Calculated properties

HfZr2C3 in I4/mmm / GGA-PBEsol / elastic stiffness coefficient c33 514.6 GPa / elastic stiffness coefficient c44 160.5 GPa / VRH Poisson's ratio 0.206 / longitudinal wave speed cL in a polycrystal 7.392 km/s / shear sound speed (polycrystalline) 4.495 km/s / θD from the mean sound velocity 636.0 K
ordered Ga0.75Al0.25P in P-43m / DFT-LDA / reciprocal of the direction-averaged inverse hole effective mass 0.243 m_0